Crystal  Space group  System  Functional  Remark  Result
β-Si3N4  P63/m  Cr on Si's site, net spin 3 μB at charge -1 and 4 μB at charge -2  r²SCAN + one-dimensional multiphonon theory with HSE06 coupling  such values missed their lab check badly, and real capture can be far faster  direct multiphonon electron capture cross-section at room temperature, charge state -1 7.7e-20 cm²
clean In2O3(111) slab with the bixbyite structure  -  reaction In* + NbF5(g) → [1 Nb in In's place, with 2 F adsorbed]* + InF3(g) at a top In atom (originally bonded to 5 O), 1.78 nm² cell  r²SCAN+rVV10  not checked against measurements  conversion energy ΔE_conv 0.38 eV
amorphous SiO2 with 4.1 OH per 100 Å² of surface  -  reaction O-H* + butanal → O-(butanal·H)*, 1.45 nm² cell  ωB97M-V//r²SCAN+rVV10  r2SCAN+rVV10 missed its lab check on barriers; one patch of a glass that a learned potential made; the slab has a lower form  energy barrier with respect to the adsorbed state 1.41 eV; transition-state energy relative to the separated reactants 0.22 eV
Ruddlesden-Popper Sr3Ti2O7 with 2 La for Sr and 2 Sc for Ti in 2 formula units  -  lowest arrangement found, stress-free, space group P-1  r²SCAN+rVV10  not checked against measurements  VBM O fraction 0.94; Ti character of the CBM 0.71; Sc character of the CBM 0.16; O character of the CBM 0.06
interstitial H in amorphous In-Ga oxide (In:Ga = 1:5)  -  mean over O sites bonded to 3 Ga  r2SCAN meta-GGA  a learned potential made the glass; not checked against measurements  energy relative to the average O site, charge +1 0.04 eV
polar orthorhombic (Pca21) ZrO2 with Sr on 3.12% of the cation sites and compensating vacancies on 1.56% of the O sites  -  clamped to the polar phase's (111) plane at -1% biaxial strain, in its own lowest orientation, one quasi-random Zr31SrO63 cell  HSE06 on r²SCAN+rVV10 geometries  not checked against measurements  calculated VBM–CBM gap (counting any defect levels) 5.1 eV
ordered Hf0.5Zr0.5O2  Pc, No. 7  Ti_Hf center, polar orthorhombic phase, Hf and Zr in alternate (001) planes, charge -1, spin 1/2, about C1 symmetry, nucleus: Zr with 7 O at 2.05 to 2.25 Å, 3.42 Å from the atom with the most spin  DD-PBE0 on HSE06 geometries  not checked against measurements  ⁹¹Zr quadrupole coupling constant CQ -15.8 MHz
wurtzite gallium(III) nitride  -  Ge_Ga–H_i center, net spin 1 μB at charge +1 and 0 μB at charge 0, in a metastable form at charge +1  HISS  one charge is never the lowest (negative U); the pair isn't bound at some charges  ΔQ (+1/0) 2.34 amu^½ Å; maximum atomic displacement between charge states +1 and 0 0.31 Å
gaseous GaMe(NMe2)2⁻  -  doublet, anion of: bis(dimethylamido)(methyl)gallium  ωB97X-D3(BJ)  the ion is at best metastable  gallium–carbon distance (centre to ligand) 2.023 Å; gallium–nitrogen distance (centre to ligand) 1.937 Å; smallest C–Ga–N bond angle 109 deg; largest C–Ga–N bond angle 111 deg; N-Ga-N bond angle 107 deg
acid dissociation [Ce(H3SiO4)(H2O)7]²⁺ ⇌ [Ce(H3SiO4)(OH)(H2O)6]⁺ + H⁺ in water  -  ligand, in any protonation state: silicate  PBE0-D3(BJ)/SMD//B3LYP-D4 with no outer waters and a literature proton hydration energy  the same calculation in ωB97M-V/SMD missed its lab check; the method's mean absolute error on like measurements is 4.1 log units  −log Ka at 25 °C 11.0
La_Al at the 180° (11-20) domain wall in wurtzite AlN  -  the armchair inversion boundary, charge 0, one defect per 107 Å² of wall  r²SCAN+rVV10  not checked against measurements; a deeper place may be missing  trapping energy of the defect at the domain wall, positive if attractive 0.052 eV
N on O's site in amorphous Ga2O3  -  at an O site originally bonded to Ga at 1.82 Å, Ga at 1.84 Å, Ga at 1.89 Å  HSE06 (relaxed in HSE06)  a learned potential made the glass; not checked against measurements, and a related check on crystals missed; one site in one model  energy change on filling the oxygen vacancy from ½N2 (charge 0 before and -1 after, Fermi level at the conduction band edge, negative if favourable) -0.87 eV; energy change on filling the oxygen vacancy from ½N2 (charge +2 before and -1 after, Fermi level at the conduction band edge, negative if favourable) -2.19 eV
(111) surface of silicon with every outermost atom terminated by a single hydrogen atom  -  etch step (*Si)SiH2(OH) + HCl(g) → *SiH + SiH2Cl(OH)(g) (HCl breaking the last Si-Si back bond), 1.15 nm² cell  HSE06-D3(BJ)//r²SCAN+rVV10 with a ωB97M-V cluster correction  r2SCAN+rVV10 missed its lab check on barriers  reaction barrier measured from the adsorbed initial state 1.61 eV; transition-state energy relative to the separated reactants 1.31 eV; reverse activation energy relative to the adsorbed products 2.38 eV
an isolated pair of neutral Kr and Lu atoms  -  lowest electronic state found, relative to the separate atoms  scalar-relativistic r²SCAN  not checked against measurements  interaction energy at a separation of 0.35 Å 8754.5 eV; interaction energy at a separation of 0.4 Å 5959.1 eV; interaction energy at a separation of 0.45 Å 4197.0 eV; interaction energy at a separation of 0.5 Å 3022.5 eV; interaction energy at a separation of 0.6 Å 1590.8 eV; interaction energy at a separation of 0.7 Å 887.1 eV
lanthanum-doped Hf0.5Zr0.5O2 in the polar Pca2_1 phase, La on 6.25% of cation sites with compensating V_O on 1.56% of O sites  -  (001) film at -1% biaxial strain, one quasi-random Hf15Zr15La2O63 cell, uniform polarization reversal through the tetragonal structure  r2SCAN meta-GGA  the same calculation in r2SCAN+rVV10 missed its lab check; the tetragonal structure is distorted; real films switch at far lower fields  intrinsic coercive field from max. dE/dP along the path, forward switching 17.2 MV/cm; homogeneous-switching coercive field from the path's steepest slope, backward 7.2 MV/cm
anatase TiO2  I41/amd  Ni on Ti's site  HSE06 hybrid DFT  this charge state isn't settled  distance between Ni and its nearest neighbor O in the +4 charge state 1.81 Å; off-center distance of the Ni dopant, charge state +4 0.52 Å; distance between Ni and its nearest neighbor O in the +2 charge state 1.81 Å; off-center distance of the Ni dopant, charge state +2 0.16 Å; distance between Ni and its nearest neighbor O in the -1 charge state 1.85 Å; off-center distance of the Ni dopant, charge state -1 0.00 Å
C-type yttria  -  Cl_O center, charge +1, atom: O with 4 Y at 2.14 to 2.36 Å, 4.7 Å from the defect  PBEsol ΔSCF on r²SCAN geometries  such values missed their lab check  O 1s core-level shift (CLS) referenced to the ideal bulk crystal 0.53 eV
the gas-phase dissociative electron attachment e⁻ + SiH3(OPh) → SiH2(OPh)⁻ + H  -  -  PBE0-D3(BJ)//ωB97X-D3(BJ)  not checked against measurements  0 K thermochemical threshold energy 2.09 eV
amorphous gallium zinc oxide (Ga:Zn = 2:1 in atomic ratio) with interstitial oxygen  -  at a site where it rests at charge 0 as a peroxide ion, with O bonded to Ga at 2.04 Å, Ga at 2.21 Å, and O bonded to Zn at 1.94 Å, Ga at 2.03 Å  r2SCAN meta-GGA  a learned potential made the glass; not checked against measurements, and a related check on crystals missed; a single hole may be bound too weakly; one site in one model  Ec − ε(0/−) 1.40 eV; Ec − ε(−/2−) 1.56 eV; ε(0/−) − Ev 0.69 eV; ε(−/2−) − Ev 0.53 eV
a-InGaZnO (In:Ga:Zn = 1:3:2)  -  O atom (bonded to 2 Ga and 1 Zn; 3.89 Å from the defect) at an O vacancy holding one H (charge +1; as H on metal; the missing O was bonded to 2 Ga and 1 Zn; nearest metals Ga at 2.0 Å, Ga at 2.0 Å, Zn at 2.9 Å, Ga at 3.2 Å and Ga at 3.3 Å)  LAK on r²SCAN geometries  such values missed their lab check; a learned potential made the glass  NQCC C_Q for ¹⁷O 3.66 MHz
amorphous form of InGaZnO4  -  nearest metal to an H on metal at an O vacancy holding one H (charge -1; with two electrons trapped on metals)  HSE06 ΔSCF on r²SCAN geometries  not checked against measurements; a learned potential made the glass; without the cell's charged background, about 0.2 eV higher per unit of positive charge; most sites may ionize in a larger cell; some sites include a lasting rearrangement of the glass; most sites are probably less stable than at charge +1  average Ga 2p binding energy shift for 18 sites occupied by Ga, with respect to the Ga average in the defect-free film -0.19 eV; Ga 2p XPS binding-energy shift from the element's average in the defect-free film (lowest of 18 sites occupied by Ga) -0.52 eV; shift in Ga 2p core-electron binding energy (ΔCEBE) from the Ga average of the film without defects, maximum of 18 gallium sites 0.20 eV; mean Ga 2p binding-energy shift of the 11 sites coordinated by 3 O and 1 H, referenced to the mean for Ga in the defect-free film -0.11 eV; mean Ga 2p binding-energy shift of the 6 sites coordinated by 4 O and 1 H, referenced to the mean for Ga in the defect-free film -0.30 eV; average In 3d binding energy shift for 13 sites occupied by In, with respect to the In average in the defect-free film -0.21 eV
CuAl  C2/m, No. 12  Si_Cu center, the 2a Cu site, cell with β = 125°  RPBE  not checked against measurements  relative formation energy of Si (most stable site = 0) under extreme Cu-rich conditions, at which a native defect forms at no energy cost 0.63 eV; relative formation energy of Si (most stable site = 0) under extreme Al-rich conditions, at which a native defect forms at no energy cost 0.00 eV; formation energy above that of the most favorable Si site, for chemical potentials at the middle of their allowed range 0.24 eV
4H-SiC (P63mc) with P on 0.781% of the Si sites (3.8×10²⁰ cm⁻³)  -  periodic array of neutral dopants, site beside 4 C (quasi-cubic), at the undoped r2SCAN lattice, site symmetry 3m  r2SCAN meta-GGA  not checked against measurements; another form is close in energy, and other methods may prefer it  average bond length around P 1.822 Å; shortest distance from P to an atom in its first coordination shell 1.822 Å; maximum nearest-neighbour distance of P 1.823 Å; P off-center displacement 0.00 Å; mean nearest-neighbour distance at the substitution site in the pristine host 1.885 Å; mean linear eigenstrain of the cell -0.024 %
interstitial Ba atom in organosilicate glass (SiCOH) with CH3:Si = 1:1  -  charge 0, mean over cells' lowest sites  HSE06 on r²SCAN geometries  not checked against measurements; the glass is a bond-switching model  solution energy (atomic Ba reference) -1.47 eV
pristine (100) surface of TiN  -  reaction [C2H5S]* + Ru(tmm)(CO)3 → [C2H5S]Ru(tmm)(CO)2* + CO (Ru(tmm)(CO)3 = tricarbonyl(trimethylenemethane)ruthenium) at a full inhibitor layer of ethanethiol (bound by EtSH → C2H5S* + ½ H2; 5.0 per nm²), less one molecule per cell,, 1.78 nm² cell  r²SCAN+rVV10  an unconfirmed saddle  Ru–S distance of the forming or breaking bond in the activated complex 3.12 Å; Ru–C distance of the forming or breaking bond in the activated complex 2.72 Å
pristine Cu(111)  -  one impact of a neutral 50 eV Ar atom, incident along the normal, aimed at a point 0.1 Å from the highest Cu atom, on a line that passes 0.10 Å from Cu at the top and 1.36 Å from Cu 2.1 Å below the top, slab at 0 K, at the moment of the greatest force on the projectile  RPBE on r²SCAN geometries  not checked against measurements; one trajectory, not a mean  potential energy referenced to the undisturbed surface and a distant projectile 32.81 eV
substitutional F on the O site in amorphous In-Ga-O (In:Ga = 1:1)  -  at an O site originally bonded to Ga at 1.83 Å, In at 2.11 Å, In at 2.16 Å, Fermi level at the conduction band minimum, against ½F2 and ½O2  HSE06 hybrid DFT  a learned potential made the glass; not checked against measurements; one site in one model  defect formation energy E^f[X^q] for q = +1 -0.52 eV
a-InGaZnO (In:Ga:Zn = 1:1:2)  -  Zn atom (bonded to 4 O; to 5 O without the defect; 2.39 Å from the defect) at an O vacancy holding one H (charge +1; as H on metal; the missing O was bonded to 1 In, 1 Ga and 2 Zn; nearest metals In at 2.0 Å, Zn at 2.3 Å, Zn at 2.4 Å, Ga at 2.7 Å and Zn at 3.5 Å)  HSE06 on r²SCAN geometries  such values missed their lab check; a learned potential made the glass; includes a lasting rearrangement of the glass  electric quadrupole interaction constant C_Q(⁶⁷Zn) -22.2 MHz
Sn on In's site beside a vacancy of Se in free-standing monolayer InSe  -  -  rev-vdW-DF2  such values missed their lab check  ε(2+/+) − Ev -0.88 eV; Ec − ε(2+/+) 2.35 eV; vacuum-aligned ε(+2/+1) -7.04 eV; ε(+/0) − Ev 0.74 eV; Ec − ε(+/0) 0.73 eV; vacuum-aligned ε(+1/0) -5.42 eV
reaction between the adsorbates Ti(N(CH3)2)2Cl2 and AlH3 that leaves Ti(N(CH3)2)2Cl and AlH3Cl bound to the aluminum-terminated (110) face of Al3Ti  -  -  r²SCAN+rVV10//rev-vdW-DF2  this method puts whole depositions too far uphill  reaction energy E_rxn, non-interacting separate adsorbates -0.04 eV
In-substituted Ga0.75Sc0.25N in the rocksalt structure (In cation-site fraction 16.7%)  -  stress-free, one quasi-random Ga28Sc12In8N48 cell  HSE06 on r²SCAN+rVV10 geometries  this method missed its lab check  calculated VBM–CBM gap (counting any defect levels) 2.4 eV
sinoite (disilicon dinitride oxide)  -  V_O–V_Si center, charge -1, spin 1/2, about C1 symmetry, nucleus: N with 2 Si at 1.63 Å, 2.98 Å from the atom with the most spin  DD-PBE0 on HSE06 geometries  -  ¹⁴N Fermi contact hyperfine constant 16.5 MHz; ¹⁴N anisotropic hyperfine constant b (A∥ = a + 2b) 2.63 MHz; ¹⁴N nuclear quadrupole coupling constant -1.31 MHz; spin density integrated over the atom's Voronoi cell 0.052 electrons